Calculated properties

Within r2SCAN+U, the (100) face of CoTi2O5 (cobalt dititanate) (Cmcm, #63) is found to have a specific surface energy of 0.97 J/m2.

Within r2SCAN+rVV10, Mg8LiGe4 (Pm-3m, #221) is found to have a shear elastic modulus of 30 GPa and a modulus of elasticity of 76 GPa.